First-principles data

We ran r2SCAN+rVV10 on r-BN (space group R3m) (at a pressure of 1 GPa) and found that its change in volume is -2.292 %.

When V2AlC MAX phase (-3% [11-20] uniaxial strain) is calculated with DFT-PBEsol (remark: without LO-TO splitting), the top optical phonon is 750 cm-1.